DFT results

compound & symmetry & system & method & remark & result \\
\hline
Ga₂O₃ in the amorphous state & - & O atom (bonded to 3 Ga; to 4 Ga without the defect; 3.41 Å from the defect) at interstitial H (charge -1; as a hydroxyl; nearest metals Ga at 2.5 Å, Ga at 2.5 Å, Ga at 2.7 Å, Ga at 2.9 Å and Ga at 3.1 Å) & HSE06 on r2SCAN geometries & such values missed their lab check; a learned potential made the glass; metals trap two of the electrons & ¹⁷O quadrupole coupling constant (C_Q) 5.80 MHz \\
cleavage of the Si-N bond in Si(NH₂)₂(OH)-N(SiH₃)₂ (Si3N4 cluster model) by aqueous F⁻ in the presence of NH₄⁺ & - & 3 extra explicit H2O, [preassociated etchant] = 1 M, associative mechanism & PBE0-D3(BJ)/SMD//B3LYP-D4 & this method missed its lab check; the change with temperature is unreliable; probably overstates the barrier, as another protonated group would leave first; ωB97M-V's Si-N barriers are far below those from measured etch rates & log10 of the pseudo-first-order Eyring rate constant per bond in s⁻¹ at 80 °C and 1 mol/L preassociated etchant 2.6 \\
ferroelectric o-phase (Pca21) Hf₀.₅Zr₀.₅O₂ (001) layer between two grounded Ti-terminated TiN (111) contacts & - & 8 cation planes thick, ordered alloy, rock-salt TiN strained to fit the film, abrupt single-domain model, polarization counted from cubic fluorite, with 1/2 O added and 1/2 H added for each outermost cation at its top interface, polarized toward the top interface & PBEsol on r2SCAN+rVV10 geometries & the same calculation in HSE06 missed its lab check & Φn (P pointing away from the interface) 0.79 eV; n-type Schottky barrier with polarisation pointing towards the interface 0.92 eV; hole Schottky barrier height with polarization pointing away from the interface 3.27 eV; hole barrier Φh at the interface with positive bound polarization charge 3.15 eV \\
zircon-type hafnium silicate & - & Cu replacing Hf (Cu_Hf), charge -1, spin 1, about C2v symmetry, nucleus: Si with 4 O at 1.61 to 1.63 Å, 2.67 Å from the atom with the most spin & PBEsol on HSE06 geometries & the isotropic part lacks core polarization & ²⁹Si Fermi contact term 8.75 MHz; ²⁹Si anisotropic hyperfine parameter b (with A∥ = a + 2b) 0.71 MHz \\
bare AlN (101̄0) substrate & - & N atom (bonded to 2 C and Hf, and to Al of the surface; one of 3 alike) of intact adsorbed Hf(NMe2)4, surface coverage 0.59 nm⁻² & r2SCAN ΔSCF on r2SCAN+rVV10 geometries & its lab check passed, but had no case like this; partly dissociated, with a bond stretched by over 18% & binding energy Eb of the nitrogen 1s level with respect to the vacuum level of the surface without adsorbates (calibrated to one measured line) 403.56 eV; ΔBE(N 1s) vs. the substrate peak 2.45 eV; N 1s initial-state shift vs. the substrate line 1.94 eV; core-hole screening contribution to the N 1s BE shift relative to the substrate signal 0.51 eV \\
hydroxylated anatase TiO₂(001) with 4.7 terminal OH/nm² & - & reaction O-TiBr3* + H2O → O-TiBr2(OH)* + HBr (co-reactant's ligand exchange; following O-H* + TiBr4 → O-TiBr3* + HBr; the grafted Ti is bonded to one O and one OH of the surface), periodic surface cell, 1.28 nm² & RPBE//r2SCAN+rVV10 & r2SCAN+rVV10 missed its lab check on barriers; the barrier may be largely the molecule's release from another site; the saddle covers only part of the step; the saddle may be that of another motion & forward activation energy, maximum minimum-to-transition-state rise 0.22 eV; saddle-point energy relative to the separated reactants 0.26 eV; reverse activation energy from an intermediate 0.11 eV; max(Ej − Ei) over all states i and later states j of the reaction path, including the desorbed state 0.51 eV \\
zinc blende gallium phosphide & F4̄3m & Cu replacing Ga (Cu_Ga), total magnetic moment 1 μB for q = -1 and 0 μB for q = -2 & HISS & such barriers missed their lab check, and real ones can be far lower & hole capture barrier from Marcus theory (initial charge state -2) 1.02 eV \\
rhodium & Fm3̄m & cleavage fracture on a (111) plane decorated with Nb_Rh substitutional defects, 4.0 Nb atoms/nm² (1 per 4 primitive surface cells), charge-neutral supercell, cleaved between atomic layers 2.19 Å apart & r2SCAN+rVV10 on r2SCAN geometries & the same calculation in r2SCAN missed its lab check; r2SCAN probably overstates the clean faces' magnetism & change in relaxed work of separation per Nb atom (bulk-to-surface segregation energy, negative if embrittling) 0.31 eV; relative change in relaxed work of separation with respect to the pure crystal 3.7 % \\
palladium & Fm3̄m & F interstitial (Fᵢ), HF and H₂ partial pressures of 1 bar each, compound formation neglected & r²SCAN & not checked against measurements; run without spin, though r2SCAN would give the crystal moments & common logarithm of the equilibrium F-to-host atom ratio in solid solution at 100 °C -54.5; common logarithm of the equilibrium F-to-host atom ratio in solid solution at 400 °C -32.2; common logarithm of the equilibrium F-to-host atom ratio in solid solution at 800 °C -21.7 \\
Cl at the (112̄3)[11̄00] symmetric tilt grain boundary of hcp Ru & - & areal solute density 1/0.83 nm⁻² & GGA-PBEsol & only its sign in r2SCAN was checked against measurements & effect of solute on work of separation, per solute atom, Rice-Wang (positive = cohesion-enhancing, negative = embrittling), ground-state solute site on either fracture surface -4.25 eV \\
Si diffusion along the Σ3(112)[11̄0] symmetric tilt GB in bcc W & - & - & r²SCAN & this method missed its lab check & energy of Si in the substitutional position above its ground-state configuration there 0.00 eV; energy of the Si_W–V_W pair relative to the most stable Si state there 2.73 eV \\
rhombohedral lanthanum aluminate & R3̄c & Fe replacing Al (Fe_Al), total magnetic moment 3 μB for q = +2 and 2 μB for q = +1 & DD-r2SCAN & the spin is unsure; a lower electronic state was found & E(+2/+1) - E_VBM 1.29 eV; E_CBM - E(+2/+1) 4.96 eV \\
c-boron arsenide & - & C–vacancy complex (C_As–V_B), most favourable atomic arrangement for each defect charge & r²SCAN & the spin is unsure; not checked against measurements & relaxation volume at charge -1, Fermi level at the top of the valence band -12.2 Å³; charge-state -1 relaxation volume, Fermi level pinned to the conduction band edge -11.1 Å³; change in formation energy per unit tensile biaxial strain in the (001) plane for charge state -1 with the Fermi level at the valence band maximum 165 meV/%; minimum ∂E_form/∂ε over orientations, uniaxial tension along [110] with lateral relaxation, charge state -1, Fermi level at Ev 28 meV/%; upper limit over orientations of the formation energy vs. tensile strain slope, uniaxial stress along [110], charge -1, Fermi energy at the valence band edge 134 meV/% \\
Bi on Cu sites at the Σ9 (221)[11̄0] STGB in fcc Cu & - & one bismuth atom for every 0.39 nm² of grain boundary, elongated normal to it at 0 K with transverse dimensions constrained, 80-site bicrystal of least width 5.1 Å, boundaries separated by 12 Å, strain based on the clean bicrystal's length, positive values tensile & GGA-PBEsol & - & stress along the loading direction at 0% strain -5.7 GPa; stress along the loading direction at 3% strain -0.8 GPa; stress along the loading direction at 6% strain 3.8 GPa; stress along the loading direction at 9% strain 8.0 GPa; stress along the loading direction at 12% strain 9.9 GPa; stress along the loading direction at 15% strain 13.0 GPa \\
α-cristobalite SiO₂(101) surface with 4.9 single silanols/nm² & - & etch step (*O)Si(CH3)3 + HF(g) + H2O(g) → *OH + H2O(g) + SiF(CH3)3(g) (HF breaking the last Si-O back bond, with H2O as the proton's relay), supercell cross-section 1.63 nm² & HSE06-D3(BJ)//r2SCAN+rVV10 with a ωB97M-V cluster correction & r2SCAN+rVV10 missed its lab check on barriers & activation energy from the adsorbed state 1.70 eV; relative TS energy (separated reactants = 0) 0.31 eV; backward activation energy Ea,b (adsorbed products as reference) 1.50 eV \\
vacuum-separated HfO₂ (001) slab containing 2 cation planes and constructed from the non-centrosymmetric orthorhombic structure (space group Pca2_1) & - & spontaneous polarization along c, positive termination takes up 1 OH⁻ and negative termination 1 H⁺, both per 26 Å² & LDA on r2SCAN+rVV10 geometries & not checked against measurements; it may have no barrier to the lower form; only metastable & surface energy σ (mean of both faces, relative to the crystal and free H2O at 0 K) 1.3 J m⁻²; E − E_ref (ref.: bulk monoclinic P21/c with isolated H₂O at 0 K) 1074.1 meV per cation \\
Mo((CH3)3CN)2Cl2 adsorbed on Mo(110) precovered with 9.1 O per nm² & - & 1.75 nm² cell & optB88-vdW//rev-vdW-DF2 & the same calculation in rev-vdW-DF2 missed its lab check on clean surfaces; an adsorbed state may be short-lived; it may split as it lands & Ead (negative = bound) -4.11 eV; adsorption energy difference from the bare surface (positive if weaker) 1.43 eV \\
amorphous ternary oxide containing indium and gallium in a mole ratio of 3 to 1 & - & O atom (bonded to 5 In; to 4 In without the defect; 2.71 Å from the defect) at interstitial H (charge -1; as H on metal; nearest metals In at 1.8 Å, In at 1.9 Å, In at 2.9 Å, In at 3.2 Å and In at 3.3 Å) & r²SCAN & such values missed their lab check; a learned potential made the glass; usually not the lowest form at this charge & ¹⁷O quadrupole coupling constant (C_Q) -2.03 MHz; EFG asymmetry parameter η 0.45 \\
ZnMgO₂ & Pmc2₁ & H interstitial (Hᵢ), atomically ordered alloy & r²SCAN & - & Bader charge on H for defect charge state q = +1 0.53 e; Bader charge on H for defect charge state q = -1 -0.65 e \\
B1 magnesium oxide & - & Ga–Li complex (Ga_Mg–Li_Mg), most favourable atomic arrangement for each defect charge & DD-r2SCAN & not checked against measurements & lowest eigenvalue of the elastic dipole tensor in charge state 0 (positive for lattice expansion) -3.0 eV; P2 (q = 0), elastic dipole tensor eigenvalue with P1 ≤ P2 ≤ P3 (positive for expansion) -2.2 eV; largest principal value of the elastic dipole tensor in charge state 0 (positive for lattice expansion) -2.1 eV \\
bare (100)-oriented silicon surface with asymmetric dimers in a primitive (2×2) pattern & - & N atom (in C3H8N; bonded to 2 C, and to Si of the surface) of the adsorbed product of the step Hf(NEtMe)4 → Hf(NEtMe)3* + NEtMe*, surface coverage 0.85 nm⁻² & PBEsol ΔSCF on r2SCAN+rVV10 geometries & not checked against measurements; the product may have lower forms & XPS chemical shift of N 1s referenced to N bonded to 2 C and one Hf in TEMAHf vapor 0.18 eV \\
CH₃CH₂I(ads) → CH₃CHI(ads) + H(ads) on Me-amd-precovered (2.5 nm⁻²) Ir(111) & - & 1.61 nm² cell, Me-amd: N,N'-dimethylacetamidinate & optB88-vdW//rev-vdW-DF2 & not checked against measurements & reaction energy for separately adsorbed reactants and products -0.27 eV \\
polar Pca2₁ ZrO₂ containing Y on 12.5% of cation sites together with compensating O-site vacancies on 3.12% of O sites & - & in-plane lattice fixed to the polar phase's (111) plane at 0% biaxial strain, most stable orientation of this phase, one Zr₂₈Y₄O₆₂ special quasirandom structure & LDA & not checked against measurements; a more distorted form of the stress-free polar phase is lower & total energy relative to the ferroelectric orthorhombic (Pca2_1) film 0.0 meV per formula unit \\
TiN(001)/monoclinic HfO₂(010)/TiN(001) capacitor & - & Mg on Hf's site (3.2 Å into the monoclinic HfO2(010) from the electrode's outer plane; nearest its centre are Mg at 0.0 Å, O at 1.9 Å and O at 2.0 Å) in a stack & PBEsol on r2SCAN geometries & atoms' shifts narrowly missed their lab check; one small model of the interface; the stack has a lower, rebuilt form & Hf 4f ΔBE due to the defect (initial state, single atom, r = 3.1 Å from the defect centre) -0.27 eV; O 1s ΔBE due to the defect (initial state, single atom, r = 3.2 Å from the defect centre) -0.23 eV; initial-state Hf 4f BE shift due to the defect for the atom with the lower of 2 distinct values 3.3 Å from its center -0.21 eV; defect-induced initial-state Hf 4f binding-energy shift for one atom 3.3 Å from the defect center (higher-valued of 2 site types at that distance) -0.02 eV; N 1s ΔBE due to the defect (initial state, single atom, r = 3.3 Å from the defect centre) -0.21 eV; Ti 2p ΔBE due to the defect (initial state, single atom, r = 3.4 Å from the defect centre) 0.18 eV \\